Computed values

When a neutral Cd vacancy (4-fold site) in Cd2OS (Cmc21) (32-atom cell, from the pure elements) is calculated with HSE06 (remark: doubtful: it includes the strain energy of another functional's geometry), the formation energy is 5.0 eV.
We ran r2SCAN on a neutral In-on-Pd antisite defect (next to 3 Hf, 3 In, 4 Pd and 1 Zr) in ordered Hf0.5Zr0.5Pd2In (P-6m2, hexagonal) (32-atom cell) and found that its mean outward shift of the defect site's first shell of neighbours is 0.078 Å and its largest shift of a host atom is 0.252 Å.
When a neutral Ta-on-In antisite defect in Mn2InTaO6 (R3, rhombohedral) (40-atom cell) is calculated with vdW-DF2 (remark: doubtful: the moment doesn't fit the electron count, so bands are partly filled on this k-mesh), the net spin moment of the cell is 1.552 μB and the largest spin moment on one atom is 4.458 μB.
When a (11-20) film of LaTaSi3 (about 9 Å thick (on the ordered crystal's own axes), with Sn for the outermost Si) is calculated with PBEsol, the mean distance to the nearest neighbour is 2.630 Å, the height between the outermost atoms is 9.538 Å and the distance from a replaced site to the nearest atom of the rest of the film is 2.764 Å.